Relaxed structures from a DFT study of Mo substituting for Ni at the coincidence interface of NiAl(110) with O-terminated α-quartz SiO2(0001)

They can include metastable forms and reference structures, such as a clean host or a free molecule. Learned potentials proposed many of the starting structures, and made any amorphous part.

A slab (Al92MoNi91O96Si40, net moment 0.2 μB), relaxed in r2SCAN with the first 54 atoms held:
320
Lattice="8.5906 0 0 0 20.2483 0 0 0 36.5" pbc="T T F"
Si 1.721 12.199 15.049
O 2.204 10.683 15.067
Si 1.805 7.101 15.336
Si 5.924 9.851 15.316
Si 1.688 17.089 15.341
Si 6.051 14.707 15.378
Si 6.151 19.43 15.353
Si 1.35 2.234 15.541
Si 5.831 4.633 15.468
O 5.475 0.411 16.125
O 1.165 8.38 16.137
O 6.087 8.532 16.229
O 5.422 11.062 16.289
O 6.557 13.489 16.318
O 2.344 15.921 16.283
O 1.01 3.581 16.354
O 2.326 6.003 16.386
O 5.229 15.69 16.383
O 0.728 17.831 16.438
O 6.41 18.176 16.367
O 6.87 3.853 16.504
Al 2.36 9.73 16.47
O 1.416 0.973 16.603
O 4.889 5.296 16.65
O 1.46 12.817 16.575
Al 8.49 4.444 17.481
Al 3.287 5 17.531
Al 5.874 12.322 17.498
Al 5.809 16.915 17.548
Al 3.006 16.685 17.829
Al 0.069 16.781 17.811
Al 0.117 0.612 17.944
Al 2.833 0.674 17.907
Al 5.644 0.659 17.853
Al 0.334 8.46 17.875
Al 0.188 12.48 17.932
Al 2.891 12.56 17.924
Ni 1.487 14.754 17.912
Al 5.774 8.43 17.958
Ni 4.417 14.513 18.017
Ni 7.367 14.653 18.017
Al 5.869 4.613 18.116
Ni 4.17 10.477 18.078
Ni 1.561 18.764 18.133
Ni 7.201 18.951 18.122
Ni 7.101 2.482 18.219
Ni 1.925 3.15 18.195
Ni 1.363 6.28 18.234
Ni 4.206 18.799 18.171
Ni 4.3 2.659 18.31
Ni 7.466 6.517 18.319
Ni 7.521 10.481 18.267
Ni 2.962 8.428 18.371
Ni 1.549 10.507 18.466
O 3.622 18.616 6.502
O 4.513 12.816 6.594
O 8.093 16.005 6.605
O 0.291 10.148 6.721
O 0.009 0.393 6.843
O 4.613 2.854 6.846
O 8.556 5.292 6.85
O 4.347 7.27 6.869
O 5.251 11.876 7.677
O 0.922 4.362 7.765
O 5.014 16.922 7.792
O 0.912 19.725 7.816
O 5.272 1.829 7.908
O 0.966 9.304 7.918
Si 7.527 16.322 8.05
Si 3.851 18.122 8.015
O 5.216 6.629 8.068
Si 4.049 12.868 8.143
Si 8.336 10.337 8.232
O 6.293 17.474 8.173
Si 8.288 0.369 8.429
Si 4.067 2.82 8.366
Si 8.296 5.2 8.44
Si 3.971 7.627 8.402
O 2.628 12.286 8.579
O 6.917 9.77 8.678
O 6.96 14.954 8.742
O 2.582 17.402 8.698
O 2.621 2.279 8.757
O 7.056 4.422 9.072
O 2.668 7.041 9.105
O 4.366 9.04 9.066
O 0.115 11.643 9.105
O 4.422 14.099 9.107
O 8.556 17.04 9.089
O 4.405 19.23 9.069
O 7.017 19.918 9.058
O 0.129 1.601 9.385
O 4.448 3.98 9.425
O 0.092 6.423 9.421
Si 5.735 9.573 9.749
Si 1.528 12.128 9.748
Si 5.806 14.618 9.795
Si 1.385 17.334 9.763
Si 5.696 19.639 9.929
Si 1.565 2.075 9.953
Si 5.846 4.387 10.131
Si 1.426 6.998 10.13
O 5.404 10.953 10.512
O 1.347 13.518 10.524
O 1.288 18.725 10.61
O 5.353 0.793 10.682
O 1.101 8.477 10.688
O 5.468 15.914 10.69
O 1.327 3.461 10.763
O 5.669 5.838 10.815
O 6.234 8.462 10.814
O 2.006 10.987 10.791
O 6.305 13.433 10.78
O 1.715 16.15 10.816
O 2.147 0.959 10.963
O 5.999 18.516 11.058
O 6.157 3.275 11.269
O 1.823 5.999 11.356
Si 1.654 9.666 11.636
Si 5.829 12.111 11.555
Si 1.59 14.736 11.551
Si 6.063 7.13 11.69
Si 5.787 17.074 11.746
Si 1.777 19.813 11.689
Si 5.725 1.824 11.849
Si 1.515 4.524 11.953
O 3.014 9.156 12.33
O 2.978 14.536 12.372
O 7.461 6.893 12.469
O 7.065 11.631 12.46
O 4.531 12.421 12.477
O 0.286 14.746 12.534
O 3.07 19.316 12.513
O 7.15 16.767 12.576
O 4.381 2.007 12.742
O 0.517 10.003 12.729
O 4.487 17.106 12.73
O 0.58 20.116 12.729
O 6.928 1.28 12.767
O 0.124 4.592 12.815
O 4.872 7.339 12.763
O 2.749 4.113 12.926
Si 3.886 13.625 13.339
Si 3.948 8.472 13.431
Si 8.174 15.881 13.443
Si 8.122 11.024 13.493
Si 3.876 18.369 13.533
Si 8.121 0.66 13.641
Si 8.047 5.869 13.561
Si 3.682 3.058 13.719
O 0.822 16.733 14.042
O 4.851 9.607 14.132
O 5.102 14.36 14.113
O 5.176 19.108 14.118
O 0.359 12.251 14.18
O 0.23 1.899 14.435
O 0.664 6.548 14.374
O 4.873 3.827 14.5
O 2.901 13.115 14.5
O 6.825 5.527 14.576
O 3.068 7.731 14.569
O 7.354 10.219 14.66
O 7.587 19.859 14.744
O 2.796 2.309 14.84
O 7.402 15.331 14.754
O 2.925 17.975 14.787
Ni 7.177 16.689 19.718
Ni 4.481 12.614 19.766
Ni 7.213 12.614 19.826
Ni 1.525 16.649 19.849
Ni 4.454 16.678 19.776
Ni 7.221 0.53 19.929
Al 0.119 14.62 19.905
Al 2.966 14.636 19.875
Al 5.851 14.644 19.903
Ni 1.517 0.437 19.986
Ni 4.359 0.491 19.994
Al 0.157 2.54 19.963
Ni 7.337 4.527 20.028
Ni 4.301 4.555 20.019
Al 5.813 6.528 20.043
Al 2.99 6.611 20.008
Ni 7.273 8.549 19.997
Al 5.836 10.587 19.977
Ni 1.554 12.592 20.019
Al 0.062 18.697 19.984
Al 5.799 18.741 19.99
Al 5.795 2.544 20.132
Ni 1.557 4.577 20.14
Ni 4.519 8.579 20.129
Al 2.92 18.687 20.056
Al 2.914 2.48 20.178
Al 0.155 6.568 20.218
Ni 1.478 8.59 20.244
Al 0.079 10.595 20.235
Al 3.061 10.555 20.166
Al 5.821 12.633 21.948
Ni 1.546 14.633 21.895
Ni 7.241 14.643 21.927
Ni 4.417 14.655 21.904
Al 0.069 16.653 21.897
Al 2.976 16.652 21.906
Al 5.832 16.673 21.909
Al 0.082 0.474 22.003
Al 2.941 0.46 22.049
Al 5.821 0.474 22.021
Ni 7.283 2.492 22.034
Al 0.082 12.639 22.011
Al 3.018 12.632 21.989
Ni 1.488 18.676 22.009
Ni 4.399 18.68 21.997
Ni 7.245 18.697 22.005
Ni 1.485 2.499 22.089
Ni 4.387 2.494 22.096
Al 0.102 4.526 22.119
Al 2.966 4.53 22.126
Al 5.83 4.519 22.075
Ni 4.408 6.54 22.059
Ni 7.233 6.522 22.102
Ni 1.587 6.554 22.137
Al 2.997 8.567 22.129
Al 5.867 8.558 22.105
Ni 1.572 10.607 22.132
Ni 4.458 10.59 22.102
Ni 7.204 10.617 22.1
Al 0.078 8.569 22.155
Ni 1.532 16.653 23.917
Ni 7.254 0.472 24.045
Ni 1.57 12.611 24.026
Ni 7.221 12.628 24.025
Al 0.099 14.64 23.959
Al 2.979 14.645 23.96
Al 5.818 14.66 23.968
Ni 4.396 16.687 23.975
Ni 7.243 16.674 23.98
Al 0.104 18.695 24.011
Al 2.933 18.698 24.002
Al 5.819 18.698 24.024
Ni 1.511 0.494 24.056
Ni 4.396 0.477 24.051
Al 0.086 2.514 24.105
Al 2.952 2.504 24.099
Al 5.84 2.489 24.097
Ni 4.418 4.503 24.136
Al 0.104 6.548 24.132
Al 2.996 6.544 24.148
Al 5.821 6.541 24.141
Ni 4.416 8.566 24.127
Al 0.099 10.604 24.091
Al 2.987 10.597 24.1
Al 5.84 10.6 24.118
Ni 4.412 12.615 24.064
Ni 1.529 4.543 24.156
Ni 7.25 4.53 24.167
Ni 1.537 8.579 24.161
Ni 7.269 8.571 24.151
Al 0.16 16.654 25.942
Al 0.093 12.639 25.983
Ni 1.555 14.622 25.975
Ni 4.397 14.682 26.017
Ni 7.239 14.672 25.996
Al 2.92 16.67 25.987
Ni 4.294 18.706 25.979
Ni 7.331 18.673 25.989
Al 5.829 0.406 26.093
Al 0.101 0.491 26.062
Al 2.949 0.492 26.066
Ni 1.531 2.512 26.11
Ni 4.405 2.484 26.112
Ni 7.25 2.502 26.115
Ni 1.571 6.562 26.131
Ni 7.242 6.558 26.14
Al 2.988 8.583 26.137
Al 5.821 8.591 26.133
Ni 1.533 10.606 26.105
Ni 4.399 10.601 26.078
Ni 7.284 10.601 26.099
Al 3.018 12.631 26.123
Al 5.795 12.653 26.14
Al 5.781 16.698 26.052
Ni 1.525 18.714 26.076
Al 2.977 4.519 26.151
Al 5.818 4.529 26.186
Al 0.106 4.552 26.191
Ni 4.401 6.559 26.204
Al 0.109 8.545 26.189
Ni 1.472 12.623 27.918
Ni 7.324 12.645 27.949
Ni 7.381 16.616 27.855
Ni 5.788 18.558 27.869
Ni 1.545 0.468 27.993
Ni 4.385 0.482 28.035
Ni 7.271 0.519 28.02
Ni 4.229 16.597 27.986
Ni 1.475 16.732 28.037
Ni 1.573 4.486 28.073
Ni 0.118 6.483 28.106
Ni 1.58 8.634 28.094
Ni 4.399 8.678 28.069
Ni 7.225 8.677 28.085
Al 0.133 14.61 28.067
Al 2.934 14.604 28.113
Al 0.022 18.778 28.116
Al 0.113 2.485 28.222
Al 2.971 2.485 28.234
Al 5.817 2.47 28.173
Ni 7.25 4.5 28.158
Ni 4.365 4.58 28.171
Al 5.907 6.659 28.228
Al 0.112 10.648 28.215
Al 2.962 10.671 28.163
Al 5.834 10.698 28.16
Mo 5.848 14.641 28.196
Al 3.029 18.709 28.159
Al 2.886 6.591 28.274
Al 5.874 17.028 29.725
Al 5.891 19.878 29.709
Al 0.083 8.016 29.783
Al 8.538 16.69 29.94
Al 5.826 4.563 30.002

A slab (Al92MoNi91O96Si40, net moment 2.4 μB), relaxed in r2SCAN with the first 54 atoms held:
320
Lattice="8.5906 0 0 0 20.2483 0 0 0 36.5" pbc="T T F"
Si 1.721 12.199 15.049
O 2.204 10.683 15.067
Si 1.805 7.101 15.336
Si 5.924 9.851 15.316
Si 1.688 17.089 15.341
Si 6.051 14.707 15.378
Si 6.151 19.43 15.353
Si 1.35 2.234 15.541
Si 5.831 4.633 15.468
O 5.475 0.411 16.125
O 1.165 8.38 16.137
O 6.087 8.532 16.229
O 5.422 11.062 16.289
O 6.557 13.489 16.318
O 2.344 15.921 16.283
O 1.01 3.581 16.354
O 2.326 6.003 16.386
O 5.229 15.69 16.383
O 0.728 17.831 16.438
O 6.41 18.176 16.367
O 6.87 3.853 16.504
Al 2.36 9.73 16.47
O 1.416 0.973 16.603
O 4.889 5.296 16.65
O 1.46 12.817 16.575
Al 8.49 4.444 17.481
Al 3.287 5 17.531
Al 5.874 12.322 17.498
Al 5.809 16.915 17.548
Al 3.006 16.685 17.829
Al 0.069 16.781 17.811
Al 0.117 0.612 17.944
Al 2.833 0.674 17.907
Al 5.644 0.659 17.853
Al 0.334 8.46 17.875
Al 0.188 12.48 17.932
Al 2.891 12.56 17.924
Ni 1.487 14.754 17.912
Al 5.774 8.43 17.958
Ni 4.417 14.513 18.017
Ni 7.367 14.653 18.017
Al 5.869 4.613 18.116
Ni 4.17 10.477 18.078
Ni 1.561 18.764 18.133
Ni 7.201 18.951 18.122
Ni 7.101 2.482 18.219
Ni 1.925 3.15 18.195
Ni 1.363 6.28 18.234
Ni 4.206 18.799 18.171
Ni 4.3 2.659 18.31
Ni 7.466 6.517 18.319
Ni 7.521 10.481 18.267
Ni 2.962 8.428 18.371
Ni 1.549 10.507 18.466
O 3.618 18.617 6.502
O 4.514 12.817 6.594
O 8.094 16.004 6.606
O 0.291 10.148 6.721
O 0.008 0.394 6.843
O 4.614 2.855 6.846
O 8.557 5.292 6.849
O 4.348 7.269 6.87
O 5.251 11.876 7.677
O 0.922 4.362 7.765
O 5.014 16.924 7.786
O 0.912 19.725 7.816
O 5.273 1.83 7.907
O 0.965 9.304 7.918
Si 7.527 16.323 8.05
Si 3.85 18.122 8.015
O 5.217 6.63 8.069
Si 4.05 12.869 8.143
Si 8.335 10.337 8.232
O 6.293 17.475 8.17
Si 8.288 0.369 8.43
Si 4.067 2.82 8.366
Si 8.296 5.201 8.44
Si 3.971 7.627 8.402
O 2.629 12.287 8.579
O 6.917 9.771 8.678
O 6.963 14.955 8.744
O 2.582 17.402 8.699
O 2.621 2.279 8.757
O 7.056 4.423 9.072
O 2.669 7.04 9.105
O 4.365 9.041 9.065
O 0.115 11.644 9.105
O 4.424 14.1 9.107
O 8.554 17.044 9.089
O 4.405 19.229 9.069
O 7.017 19.919 9.059
O 0.129 1.601 9.385
O 4.447 3.979 9.425
O 0.092 6.423 9.422
Si 5.735 9.574 9.749
Si 1.529 12.128 9.747
Si 5.807 14.618 9.796
Si 1.384 17.335 9.763
Si 5.695 19.638 9.929
Si 1.565 2.075 9.953
Si 5.846 4.386 10.13
Si 1.427 6.998 10.13
O 5.404 10.953 10.512
O 1.347 13.518 10.524
O 1.288 18.725 10.61
O 5.352 0.792 10.682
O 1.102 8.477 10.688
O 5.469 15.914 10.69
O 1.328 3.461 10.762
O 5.669 5.838 10.816
O 6.234 8.461 10.814
O 2.006 10.987 10.79
O 6.306 13.433 10.781
O 1.713 16.15 10.816
O 2.147 0.959 10.963
O 5.999 18.515 11.058
O 6.157 3.275 11.268
O 1.823 5.999 11.356
Si 1.655 9.667 11.635
Si 5.829 12.111 11.556
Si 1.589 14.736 11.551
Si 6.063 7.13 11.69
Si 5.787 17.074 11.746
Si 1.778 19.814 11.689
Si 5.725 1.824 11.849
Si 1.516 4.524 11.953
O 3.014 9.157 12.33
O 2.978 14.537 12.371
O 7.461 6.893 12.469
O 7.064 11.631 12.46
O 4.531 12.421 12.476
O 0.285 14.746 12.534
O 3.07 19.316 12.512
O 7.15 16.767 12.577
O 4.381 2.007 12.743
O 0.517 10.004 12.728
O 4.487 17.105 12.73
O 0.581 20.116 12.73
O 6.929 1.28 12.767
O 0.125 4.592 12.814
O 4.872 7.339 12.763
O 2.749 4.113 12.926
Si 3.886 13.626 13.338
Si 3.948 8.473 13.431
Si 8.174 15.881 13.443
Si 8.122 11.023 13.493
Si 3.876 18.369 13.533
Si 8.121 0.66 13.641
Si 8.047 5.869 13.561
Si 3.683 3.058 13.719
O 0.822 16.733 14.042
O 4.851 9.607 14.132
O 5.102 14.36 14.113
O 5.176 19.107 14.118
O 0.358 12.251 14.18
O 0.23 1.9 14.435
O 0.664 6.548 14.374
O 4.873 3.826 14.5
O 2.901 13.115 14.5
O 6.825 5.526 14.576
O 3.068 7.731 14.569
O 7.354 10.218 14.66
O 7.588 19.859 14.744
O 2.796 2.309 14.84
O 7.402 15.331 14.755
O 2.925 17.975 14.787
Ni 7.178 16.688 19.72
Ni 4.478 12.616 19.771
Ni 7.212 12.615 19.823
Ni 1.524 16.651 19.847
Ni 4.454 16.679 19.78
Ni 7.222 0.533 19.93
Al 0.121 14.619 19.902
Al 2.962 14.636 19.871
Al 5.852 14.644 19.897
Ni 1.516 0.438 19.99
Ni 4.359 0.492 19.995
Al 0.159 2.539 19.962
Ni 7.339 4.527 20.021
Ni 4.295 4.555 20.011
Al 5.81 6.529 20.035
Al 2.989 6.614 20.006
Ni 7.271 8.547 20.002
Al 5.836 10.588 19.98
Ni 1.553 12.589 20.019
Al 0.063 18.699 19.986
Al 5.801 18.743 19.991
Al 5.794 2.542 20.129
Ni 1.558 4.578 20.135
Ni 4.519 8.58 20.129
Al 2.919 18.69 20.058
Al 2.913 2.478 20.18
Al 0.155 6.571 20.215
Ni 1.477 8.593 20.247
Al 0.075 10.594 20.237
Al 3.06 10.555 20.169
Ni 1.545 14.632 21.887
Ni 7.241 14.644 21.918
Ni 4.416 14.656 21.887
Al 0.069 16.653 21.898
Al 2.976 16.654 21.904
Al 5.835 16.672 21.91
Al 0.076 0.474 22.008
Al 5.827 0.473 22.027
Ni 7.28 2.497 22.028
Ni 4.412 6.54 22.045
Al 0.077 12.637 22.011
Al 3.018 12.631 21.994
Al 5.82 12.635 21.951
Ni 1.486 18.681 22.015
Ni 4.406 18.675 21.995
Ni 7.247 18.69 22.005
Al 2.946 0.46 22.052
Ni 1.482 2.5 22.093
Ni 4.393 2.496 22.094
Al 0.104 4.527 22.106
Al 2.969 4.53 22.12
Al 5.825 4.52 22.062
Ni 7.227 6.522 22.09
Ni 1.584 6.558 22.132
Al 2.999 8.569 22.132
Al 5.865 8.56 22.113
Ni 1.566 10.603 22.136
Ni 4.458 10.596 22.109
Ni 7.2 10.623 22.106
Al 0.069 8.57 22.159
Al 0.104 14.641 23.944
Al 2.969 14.645 23.941
Ni 1.535 16.669 23.909
Ni 1.559 12.605 24.023
Ni 7.215 12.627 24.036
Al 5.818 14.655 23.955
Ni 4.406 16.683 23.973
Ni 7.235 16.67 23.997
Al 0.091 18.7 24.021
Al 2.953 18.7 24.004
Al 5.823 18.696 24.026
Ni 1.508 0.489 24.051
Ni 4.408 0.483 24.056
Ni 7.253 0.49 24.074
Al 0.083 2.512 24.11
Al 2.955 2.502 24.094
Al 5.846 2.496 24.109
Ni 1.526 4.54 24.133
Ni 4.434 4.502 24.132
Ni 7.246 4.531 24.122
Al 0.088 6.549 24.131
Al 2.998 6.542 24.125
Al 5.822 6.537 24.144
Ni 4.418 8.561 24.137
Al 0.09 10.598 24.098
Al 2.986 10.597 24.102
Al 5.838 10.6 24.127
Ni 4.422 12.616 24.086
Ni 1.53 8.578 24.155
Ni 7.26 8.555 24.179
Ni 4.353 14.682 25.946
Ni 7.284 14.67 25.944
Al 0.177 16.657 25.925
Al 2.961 0.469 26.043
Al 0.087 12.63 25.986
Ni 1.544 14.619 25.971
Al 2.915 16.671 25.959
Ni 1.536 18.708 26.049
Ni 4.343 18.692 26.006
Ni 7.29 18.653 26.023
Al 5.83 0.413 26.099
Al 0.104 0.473 26.071
Ni 1.538 2.484 26.107
Ni 4.4 2.477 26.12
Al 0.118 4.538 26.142
Al 2.962 4.511 26.12
Ni 1.571 6.562 26.084
Al 2.976 8.596 26.124
Ni 1.529 10.616 26.096
Ni 4.405 10.613 26.093
Ni 7.263 10.607 26.108
Al 2.995 12.628 26.095
Al 5.786 16.658 26.085
Ni 7.262 2.501 26.165
Al 5.826 4.527 26.198
Ni 4.37 6.565 26.183
Ni 7.221 6.559 26.186
Al 0.114 8.553 26.202
Al 5.811 8.587 26.154
Al 5.777 12.704 26.201
Ni 7.348 12.618 27.936
Ni 1.476 12.651 27.918
Ni 4.186 16.575 27.945
Ni 7.456 16.657 27.851
Ni 1.588 0.424 27.976
Ni 7.262 0.444 28.022
Ni 4.373 0.467 28.025
Ni 5.871 14.748 27.951
Ni 1.495 16.67 28.03
Ni 5.787 18.516 27.964
Ni 1.571 4.458 28.081
Ni 4.285 4.572 28.117
Ni 0.209 6.552 28.09
Ni 7.237 8.633 28.103
Ni 1.623 8.727 28.1
Ni 4.351 8.7 28.073
Al 0.07 14.597 28.059
Al 2.992 14.56 28.076
Al 0.079 18.753 28.094
Al 2.975 2.465 28.23
Al 5.819 2.47 28.213
Al 5.854 10.649 28.161
Al 0.105 10.661 28.222
Al 2.977 10.748 28.165
Al 3.038 18.667 28.163
Al 0.163 2.383 28.27
Al 2.831 6.595 28.261
Al 5.771 6.693 28.278
Mo 7.378 4.608 28.365
Al 5.863 16.704 29.574
Al 5.817 19.934 29.721
Al 0.147 8.036 29.794
Al 8.585 16.677 29.952
Al 5.526 4.546 30.079

A slab (Al92MoNi91O96Si40, net moment 1.4 μB), relaxed in r2SCAN with the first 54 atoms held:
320
Lattice="8.5906 0 0 0 20.2483 0 0 0 36.5" pbc="T T F"
Si 1.721 12.199 15.049
O 2.204 10.683 15.067
Si 1.805 7.101 15.336
Si 5.924 9.851 15.316
Si 1.688 17.089 15.341
Si 6.051 14.707 15.378
Si 6.151 19.43 15.353
Si 1.35 2.234 15.541
Si 5.831 4.633 15.468
O 5.475 0.411 16.125
O 1.165 8.38 16.137
O 6.087 8.532 16.229
O 5.422 11.062 16.289
O 6.557 13.489 16.318
O 2.344 15.921 16.283
O 1.01 3.581 16.354
O 2.326 6.003 16.386
O 5.229 15.69 16.383
O 0.728 17.831 16.438
O 6.41 18.176 16.367
O 6.87 3.853 16.504
Al 2.36 9.73 16.47
O 1.416 0.973 16.603
O 4.889 5.296 16.65
O 1.46 12.817 16.575
Al 8.49 4.444 17.481
Al 3.287 5 17.531
Al 5.874 12.322 17.498
Al 5.809 16.915 17.548
Al 3.006 16.685 17.829
Al 0.069 16.781 17.811
Al 0.117 0.612 17.944
Al 2.833 0.674 17.907
Al 5.644 0.659 17.853
Al 0.334 8.46 17.875
Al 0.188 12.48 17.932
Al 2.891 12.56 17.924
Ni 1.487 14.754 17.912
Al 5.774 8.43 17.958
Ni 4.417 14.513 18.017
Ni 7.367 14.653 18.017
Al 5.869 4.613 18.116
Ni 4.17 10.477 18.078
Ni 1.561 18.764 18.133
Ni 7.201 18.951 18.122
Ni 7.101 2.482 18.219
Ni 1.925 3.15 18.195
Ni 1.363 6.28 18.234
Ni 4.206 18.799 18.171
Ni 4.3 2.659 18.31
Ni 7.466 6.517 18.319
Ni 7.521 10.481 18.267
Ni 2.962 8.428 18.371
Ni 1.549 10.507 18.466
O 3.616 18.616 6.502
O 4.515 12.815 6.593
O 8.095 16.003 6.605
O 0.29 10.149 6.72
O 0.007 0.394 6.844
O 4.616 2.852 6.846
O 8.558 5.292 6.849
O 4.348 7.269 6.869
O 5.253 11.877 7.679
O 0.923 4.362 7.765
O 5.016 16.925 7.784
O 0.913 19.726 7.816
O 5.274 1.829 7.909
O 0.966 9.305 7.917
Si 7.529 16.323 8.049
Si 3.851 18.122 8.015
O 5.217 6.63 8.068
Si 4.051 12.87 8.142
Si 8.336 10.338 8.231
O 6.295 17.476 8.169
Si 8.288 0.369 8.43
Si 4.068 2.819 8.366
Si 8.297 5.2 8.44
Si 3.971 7.627 8.401
O 2.63 12.288 8.579
O 6.917 9.772 8.678
O 6.964 14.955 8.744
O 2.584 17.4 8.701
O 2.622 2.279 8.757
O 7.057 4.423 9.071
O 2.669 7.041 9.104
O 4.366 9.041 9.065
O 0.116 11.645 9.104
O 4.424 14.101 9.105
O 8.556 17.046 9.088
O 4.406 19.229 9.068
O 7.019 19.918 9.062
O 0.129 1.601 9.385
O 4.448 3.979 9.424
O 0.093 6.423 9.421
Si 5.735 9.574 9.748
Si 1.529 12.129 9.747
Si 5.807 14.619 9.795
Si 1.384 17.336 9.763
Si 5.696 19.638 9.93
Si 1.566 2.075 9.953
Si 5.846 4.386 10.13
Si 1.427 6.998 10.13
O 5.404 10.953 10.513
O 1.348 13.519 10.524
O 1.289 18.726 10.609
O 5.352 0.792 10.681
O 1.102 8.477 10.688
O 5.469 15.914 10.69
O 1.328 3.462 10.762
O 5.669 5.837 10.816
O 6.234 8.46 10.812
O 2.006 10.987 10.79
O 6.306 13.433 10.779
O 1.711 16.151 10.817
O 2.147 0.96 10.964
O 5.998 18.516 11.059
O 6.158 3.274 11.268
O 1.823 6 11.356
Si 1.654 9.667 11.635
Si 5.829 12.111 11.555
Si 1.588 14.737 11.552
Si 6.063 7.13 11.689
Si 5.787 17.074 11.747
Si 1.778 19.814 11.689
Si 5.726 1.824 11.849
Si 1.516 4.524 11.953
O 3.013 9.157 12.33
O 2.978 14.537 12.372
O 7.461 6.893 12.469
O 7.064 11.633 12.46
O 4.531 12.422 12.475
O 0.285 14.745 12.535
O 3.071 19.316 12.512
O 7.15 16.766 12.577
O 4.382 2.007 12.743
O 0.517 10.004 12.727
O 4.487 17.105 12.731
O 0.581 20.116 12.73
O 6.93 1.279 12.765
O 0.125 4.593 12.814
O 4.872 7.339 12.762
O 2.749 4.113 12.925
Si 3.886 13.626 13.338
Si 3.948 8.473 13.431
Si 8.174 15.881 13.443
Si 8.121 11.024 13.493
Si 3.876 18.369 13.533
Si 8.122 0.66 13.641
Si 8.047 5.869 13.561
Si 3.683 3.058 13.719
O 0.822 16.733 14.042
O 4.851 9.607 14.132
O 5.102 14.36 14.113
O 5.176 19.107 14.118
O 0.358 12.252 14.18
O 0.23 1.899 14.435
O 0.664 6.548 14.374
O 4.873 3.827 14.5
O 2.901 13.115 14.499
O 6.825 5.526 14.576
O 3.068 7.731 14.569
O 7.354 10.218 14.659
O 7.587 19.859 14.744
O 2.796 2.309 14.84
O 7.402 15.331 14.755
O 2.925 17.975 14.787
Ni 7.178 16.693 19.721
Ni 4.484 12.615 19.766
Ni 7.216 12.617 19.829
Ni 1.527 16.651 19.85
Ni 4.453 16.679 19.779
Ni 7.221 0.534 19.929
Al 0.121 14.623 19.902
Al 2.965 14.637 19.874
Al 5.852 14.647 19.903
Ni 1.515 0.441 19.986
Ni 4.358 0.494 19.994
Al 0.156 2.543 19.963
Ni 7.337 4.533 20.023
Ni 4.3 4.556 20.02
Al 5.81 6.53 20.039
Al 2.989 6.613 20.008
Ni 7.275 8.544 19.989
Al 5.841 10.59 19.981
Ni 1.552 12.591 20.019
Al 0.065 18.7 19.984
Al 5.798 18.744 19.991
Al 5.795 2.547 20.131
Ni 1.558 4.577 20.141
Ni 4.521 8.584 20.123
Al 2.918 18.69 20.059
Al 2.913 2.481 20.178
Al 0.158 6.57 20.217
Ni 1.477 8.593 20.242
Al 0.076 10.596 20.238
Al 3.061 10.559 20.166
Ni 1.541 14.631 21.89
Ni 4.415 14.664 21.896
Ni 7.253 14.653 21.922
Al 0.079 16.656 21.903
Al 2.96 16.657 21.915
Al 5.834 16.676 21.91
Al 0.074 0.477 22.005
Al 2.939 0.461 22.048
Al 5.825 0.475 22.023
Ni 7.28 2.501 22.029
Al 0.083 12.643 22.017
Al 3.021 12.636 21.99
Al 5.826 12.643 21.952
Ni 1.481 18.684 22.017
Ni 4.398 18.679 21.999
Ni 7.252 18.698 22
Ni 1.48 2.5 22.089
Ni 4.387 2.498 22.091
Al 0.101 4.529 22.117
Al 2.965 4.533 22.127
Al 5.827 4.521 22.076
Ni 4.41 6.544 22.055
Ni 7.232 6.526 22.09
Ni 1.587 6.559 22.139
Al 3 8.571 22.126
Al 5.869 8.566 22.098
Ni 1.573 10.61 22.13
Ni 4.462 10.603 22.101
Ni 7.209 10.633 22.115
Al 0.078 8.574 22.152
Al 2.966 14.65 23.948
Ni 4.396 0.475 24.04
Ni 1.567 12.616 24.026
Al 0.106 14.643 23.973
Al 5.832 14.659 23.951
Ni 1.515 16.66 23.965
Ni 4.381 16.685 23.958
Ni 7.265 16.663 23.976
Al 0.102 18.687 24.026
Al 2.933 18.698 24.009
Al 5.824 18.694 24.015
Ni 1.496 0.494 24.051
Ni 7.254 0.451 24.07
Al 0.077 2.511 24.105
Al 2.946 2.505 24.091
Al 5.841 2.487 24.095
Ni 4.415 4.494 24.147
Al 2.998 6.542 24.147
Al 5.821 6.539 24.135
Al 0.101 6.553 24.125
Ni 4.423 8.563 24.119
Ni 7.265 8.574 24.143
Al 0.104 10.604 24.097
Al 2.994 10.601 24.093
Al 5.842 10.605 24.119
Ni 4.424 12.624 24.07
Ni 7.231 12.635 24.054
Ni 1.523 4.543 24.155
Ni 7.25 4.529 24.162
Ni 1.543 8.581 24.158
Ni 4.375 14.681 25.923
Al 2.93 0.491 26.03
Al 0.115 12.63 26.002
Ni 1.565 14.63 26
Ni 7.277 14.655 25.988
Al 0.137 16.65 26.025
Al 2.944 16.681 26.009
Al 5.753 16.692 25.973
Ni 4.326 18.722 25.986
Ni 7.325 18.659 26.008
Al 5.824 0.429 26.089
Al 0.093 0.487 26.084
Ni 1.521 2.515 26.103
Ni 4.389 2.498 26.104
Ni 7.247 2.503 26.125
Ni 1.562 6.566 26.127
Ni 7.246 6.56 26.128
Al 2.993 8.581 26.13
Al 5.827 8.586 26.132
Ni 1.549 10.598 26.096
Ni 4.412 10.594 26.071
Ni 7.276 10.614 26.106
Al 3.024 12.621 26.098
Ni 1.529 18.71 26.087
Al 2.967 4.529 26.153
Al 5.817 4.532 26.184
Al 0.1 4.554 26.185
Ni 4.402 6.562 26.204
Al 0.108 8.556 26.178
Al 5.798 12.671 26.161
Ni 1.532 12.623 27.91
Ni 7.348 12.617 27.938
Ni 5.751 14.519 27.945
Ni 5.796 18.699 27.904
Ni 1.562 0.469 27.988
Ni 7.237 0.514 28.041
Ni 4.308 0.569 27.97
Ni 4.324 16.609 28.023
Ni 1.568 16.683 28.035
Ni 1.551 4.499 28.072
Ni 0.11 6.487 28.105
Ni 1.576 8.639 28.084
Ni 4.397 8.668 28.064
Ni 7.247 8.668 28.083
Al 5.846 10.662 28.148
Al 3.052 14.592 28.078
Mo 7.112 16.563 28.116
Al 0.049 18.776 28.148
Al 0.103 2.475 28.227
Al 2.947 2.529 28.239
Al 5.803 2.483 28.177
Ni 7.25 4.499 28.154
Ni 4.364 4.604 28.172
Al 5.915 6.662 28.224
Al 0.131 10.668 28.212
Al 2.976 10.668 28.16
Al 0.165 14.542 28.152
Al 3.076 18.702 28.171
Al 2.876 6.595 28.27
Al 0.103 8.016 29.788
Al 5.646 20.104 29.767
Al 5.542 17.453 29.938
Al 5.828 4.569 30.006
Al 0.167 16.665 29.966
